Simulation summary

| crystal | case | functional | remark | oxygen-17 quadrupolar coupling C_Q [MHz] |
|---|---|---|---|---|
| a-InGaZnO4 model prepared by cooling at 270 K/ps | O atom (bonded to 3 In; 2.76 Å from the defect) at an O vacancy holding one H (charge -1; as H on metal; the missing O was bonded to 2 In and 2 Zn; nearest metals Zn at 1.8 Å, In at 2.1 Å, Zn at 2.1 Å, In at 2.4 Å and Ga at 3.3 Å) | HSE06 on r2SCAN geometries | such values missed their lab check; a learned potential made the glass; it may ionize in a larger cell; metals trap two of the electrons, and in HSE06 such forms are almost never as stable as charge +1 | 6.41 |